Simulation summary

[SCAN] rhombohedral Sb₂Te₃ (antimony tritelluride) (space group R3̄m) (remark: doubtful): DOS near E_F (about ±0.2 eV) = 0.267 states/eV per atom